4H-SiC (P63mc), Cl on C's site next to Si on C's site, 4H polytype, charge +2, Cs symmetry by PBEsol at r2SCAN's lattice => mean separation of the defect's silicon atom from 4 neighbouring silicon atoms 2.148 Å